Simulation summary

At the DFT-PBEsol level, Cr-doped Cu(111) with 0.25 ML Cr substituted in the surface layer (remark: the added element's arrangement is assumed) shows a d-band center εd (top-layer Cr, vs. EF) of 0.40 eV and a d-band center εd (top-layer Cu, vs. EF) of -2.69 eV.